DFT results

orthorhombic BaMg2S3 [#71], neutral antisite S on the Mg sublattice (S_Mg), supercell size: 30 atoms | r²SCAN | average nearest-neighbor outward relaxation at the defect site 0.076 angstrom | maximum atomic displacement in the host lattice 0.278 angstrom
tetragonal Zr3Au2In [#123], neutral Zr vacancy defect (v_Zr) (next to 8 Au and 4 Zr), supercell size: 24 atoms | r²SCAN | average nearest-neighbor outward relaxation at the defect site -0.054 angstrom | maximum atomic displacement in the host lattice 0.085 angstrom
monoclinic Ga3Al4P3Sb4 [#8], neutral Sb vacancy defect (v_Sb) (site 1 of 4), supercell size: 42 atoms | GGA-PBEsol | average nearest-neighbor outward relaxation at the defect site -0.531 angstrom | maximum atomic displacement in the host lattice 0.875 angstrom
monoclinic In3Ga5N8 [#6], neutral Ga vacancy defect (v_Ga) (site 4 of 5), supercell size: 32 atoms | r²SCAN | average nearest-neighbor outward relaxation at the defect site 0.237 angstrom | maximum atomic displacement in the host lattice 0.334 angstrom